{"formula": "ordered Mg₀.₂Zn₀.₈Te", "sg": "P3m1", "case": "(10-10) slab", "xc": "HSE06, as a correction to r²SCAN+rVV10", "IP (HSE06) [eV]": 5.72, "EA (HSE06) [eV]": 3.43}
{"formula": "GaKSb₄", "sg": "Pnma", "case": "(001) slab", "xc": "HSE06, as a correction to r²SCAN+rVV10", "remark": "from the mean of two faces 1.3 eV apart", "IP (HSE06) [eV]": 3.98, "depth of the HSE06 conduction band edge below the vacuum level at the most stable surface [eV]": 3.22}
{"formula": "Al₂Ca₅Sb₆", "sg": "Pbam", "case": "(110) slab", "xc": "HSE06, as a correction to r²SCAN+rVV10", "remark": "about 0.6 eV less on a face of like energy", "IP (HSE06) [eV]": 4.72, "depth of the HSE06 conduction band edge below the vacuum level at the most stable surface [eV]": 4.12}
{"formula": "Ca₄N₂S", "sg": "Pnma", "case": "(010) slab", "xc": "HSE06, as a correction to r²SCAN+rVV10", "IP (HSE06) [eV]": 3.16, "EA (HSE06) [eV]": 0.14}
{"formula": "PbUO4", "sg": "Pbcm", "case": "(010) surface, against: TiO2", "xc": "HSE06, as a correction to r²SCAN+rVV10", "IP (HSE06) [eV]": 5.93, "EA (HSE06) [eV]": 2.87}
{"formula": "AlCdCuTe₃", "sg": "Cm", "case": "(010) slab", "xc": "HSE06, as a correction to r²SCAN+rVV10", "IP (HSE06) [eV]": 5.18, "EA (HSE06) [eV]": 3.67}
{"formula": "F₆SiSr", "sg": "R-3m", "case": "(11-20) slab", "xc": "HSE06, as a correction to r²SCAN+rVV10", "IP (HSE06) [eV]": 10.79, "depth of the HSE06 conduction band edge below the vacuum level at the most stable surface [eV]": 0.60}
{"formula": "MgZnSi2P4", "sg": "I-4", "case": "(110) surface", "xc": "HSE06, as a correction to r²SCAN+rVV10", "remark": "from the mean of two faces 0.5 eV apart", "IP (HSE06) [eV]": 5.91, "EA (HSE06) [eV]": 3.92}
{"formula": "Ge₃SSe₂", "sg": "Pnma", "case": "(100) slab", "xc": "HSE06, as a correction to r²SCAN+rVV10", "IP (HSE06) [eV]": 5.08, "depth of the HSE06 conduction band edge below the vacuum level at the most stable surface [eV]": 3.55}
{"formula": "CuGa2AsTe2", "sg": "I-4m2", "case": "(001) surface", "xc": "HSE06, as a correction to r²SCAN+rVV10", "IP (HSE06) [eV]": 4.72, "EA (HSE06) [eV]": 3.61}
{"formula": "AgAl₃As₂Te₂", "sg": "P-4m2", "case": "(001) slab", "xc": "HSE06, as a correction to r²SCAN+rVV10", "IP (HSE06) [eV]": 4.62, "depth of the HSE06 conduction band edge below the vacuum level at the most stable surface [eV]": 3.15}
{"formula": "Er₂MgSe₄ spinel", "case": "(100) slab", "xc": "HSE06, as a correction to r²SCAN+rVV10", "remark": "4f levels left out", "IP (HSE06) [eV]": 5.94, "EA (HSE06) [eV]": 3.76}
{"formula": "ordered In₀.₂₅Ga₀.₇₅Sb", "sg": "P-43m", "case": "(110) slab", "xc": "HSE06, as a correction to r²SCAN+rVV10", "IP (HSE06) [eV]": 4.75, "depth of the HSE06 conduction band edge below the vacuum level at the most stable surface [eV]": 4.04}
{"formula": "CsS₂Tb", "sg": "P6₃/mmc", "case": "(0001) slab", "xc": "HSE06, as a correction to r²SCAN+rVV10", "remark": "4f levels left out", "IP (HSE06) [eV]": 2.38, "EA (HSE06) [eV]": -0.68}
{"formula": "Cs₂Te₂Zn", "sg": "Ibam", "case": "(010) slab", "xc": "HSE06, as a correction to r²SCAN+rVV10", "IP (HSE06) [eV]": 3.80, "EA (HSE06) [eV]": 0.76}
{"formula": "Sr2AlNbO6", "sg": "Fm-3m", "case": "(100) surface", "xc": "HSE06, as a correction to r²SCAN+rVV10", "remark": "from the mean of two faces 2.1 eV apart; about 1.6 eV more on a face of like energy", "IP (HSE06) [eV]": 5.89, "EA (HSE06) [eV]": 1.36}